DFT results

According to HSE06 ΔSCF on r2SCAN+rVV10 geometries, a surface Zr atom (bonded to 6 O, and to O of the adsorbate; 1.2 Å below the adsorbate-free surface's top heavy atom) beside reacted SiMe3(OH) (split into C3H9OSi (on Zr) and H (on O)) on pristine monoclinic ZrO<sub>2</sub>(-111) (coverage 0.75 × 10¹⁴ cm⁻²) (remark: its lab check passed, but had no case like this; its calibration, in a metal, may not carry over; other products may be lower; less sure for a transition metal in a compound) has a Zr 3d5/2 core ionization energy (relative to the vacuum level of the surface with no adsorbate, calibrated using one experimental peak) of 186.52 eV.